First-principles data

zinc-blende GeSi (F-43m), interstitial As by DD-RSH-CAM (remark: a lower state may be missing; this method missed its lab check) -> (+1/0) CTL above the VBM 0.49 eV, (+1/0) CTL below the CBM 0.52 eV, (0/−1) CTL above the VBM 0.73 eV, (0/−1) CTL below the CBM 0.28 eV
Mn in place of one W atom 2.2 Å below the W(110) surface by rev-vdW-DF2 (remark: this method missed its lab check on pure metals) -> Mn-for-W replacement energy relative to a single Mn atom in vacuum and solid W -3.38 eV, segregation energy E<sub>seg</sub> with respect to the same type of site at a depth of 4.4 Å (negative if this site is favoured) -0.08 eV
formation of [Zn(C<sub>7</sub>H<sub>5</sub>O<sub>2</sub>)(H<sub>2</sub>O)<sub>5</sub>]⁺ from [Zn(H<sub>2</sub>O)<sub>6</sub>]²⁺ and C<sub>7</sub>H<sub>5</sub>O<sub>2</sub>⁻ with release of H<sub>2</sub>O in aqueous solution, ligand, in any protonation state: benzoate by r2SCAN-D4/SMD//B3LYP-D4 with no outer waters (remark: the same calculation in ωB97M-V/SMD missed its lab check; the method's mean absolute error on like measurements is 8.8 log units) -> base-10 logarithm of the binding constant K at 25 °C 7.0
the gas-phase dissociative electron attachment e⁻ + InH(NEtMe) → In(NEtMe)⁻ + H by r2SCAN-D4//ωB97X-D3(BJ) (remark: not checked against measurements) -> reaction threshold energy from thermochemistry at 0 K 0.92 eV
elementary step CH<sub>4</sub>* + * → CH<sub>3</sub>* + H* on Mo(110) by harmonic transition-state theory on r2SCAN+rVV10//rev-vdW-DF2 (remark: the same calculation in rev-vdW-DF2 missed its lab check on barriers) -> log10(k<sub>f</sub>/s⁻¹) at 200 °C 4.5, log10(k<sub>f</sub>/s⁻¹) at 300 °C 5.4, log10(k<sub>f</sub>/s⁻¹) at 400 °C 6.0, log10 of the reverse reaction rate per site in s⁻¹ at unit coverages and 300 °C -0.6, log10 of the reactive sticking probability at 300 °C -5.5
an intermediate of the gas-phase ligand exchange TaF5 + AlH3 → TaHF4 + AlH2F, singlet, with both the old and the new bonds by ωB97X-D3(BJ) -> Al–F separation for the bond created by the reaction 1.82 angstrom, Al-F Mayer bond order (bond formed by the reaction) 0.57
extra K atom in H-free amorphous silicon oxycarbide with 9% C, Fermi energy at midgap by HSE06 on r2SCAN geometries (remark: not checked against measurements; the glass is a bond-switching model) -> minimum-energy charge state q 1 e
a-SiOₓ, x = 1.5, with a single Zn interstitial, in charge state +2, E<sub>F</sub> = (E<sub>VBM</sub> + E<sub>CBM</sub>)/2, averaged over the most favourable site per cell by r2SCAN+rVV10 on r2SCAN geometries (remark: not checked against measurements; the glass is a bond-switching model) -> solution energy with bulk zinc as the reference state 3.70 eV, solution energy (atomic Zn reference) 2.02 eV
three-step thermal ALD of CoAl on the Al/Co-terminated (110) surface of CoAl with Co(acac)3, AlI<sub>3</sub> and H<sub>2</sub> pulsed in that order, doses: 10 Pa for 2 s then 100 Pa for 10 s then 100 Pa for 10 s, with 5 s purges, acac: acetylacetonate by a mean-field microkinetic model on optB88-vdW//rev-vdW-DF2 (worse than guessing on published processes) (remark: this model missed its lab check; the model has no sink for the precursor's carbon, so any that stays limits growth; self-limited growth, with solid Al2O3 favoured) -> net Al gain per ALD cycle at a substrate temperature of 400 °C 0.50 atoms/nm², net Co gain per ALD cycle at a substrate temperature of 400 °C 0.50 atoms/nm²
WCl5 adsorbed on hydroxylated monoclinic ZrO2(-111), with 4.5 bridging OH per nm², coverage 0.75 per nm², intact by rev-vdW-DF2//r2SCAN+rVV10 (remark: not checked against measurements; a bond of the surface opens) -> adsorption energy (negative if bound) -2.88 eV
diamond (carbon), As in an interstitial position, charge state +2, 1 unpaired electron, free-carrier scattering neglected, defect concentration 1 × 10²⁰ cm⁻³ by PBEsol (partly with r2SCAN force constants) + T-matrix and Boltzmann transport (remark: the same calculation in r2SCAN missed its lab check on dopants that give free carriers; leaves out scattering by the defect's spin or reorientation; from a small supercell, whose images affect the defect strongly) -> κ<sub>lat</sub> at 300 K with defect-induced IFC changes alone (defect mass set to zero) 555 W/m-K
N on O's site in amorphous InGaZnO4 of low density (4.75 g/cm³), at an O site originally bonded to Ga at 1.86 Å, Ga at 1.89 Å, In at 2.23 Å, Fermi level at the conduction band minimum, against ½N2 and ½O2 by HSE06 (relaxed in HSE06) (remark: a learned potential made the glass; not checked against measurements, and a related check on crystals missed; one site in one model; includes a lasting rearrangement of the glass) -> formation energy of the defect in the +1 charge state 5.38 eV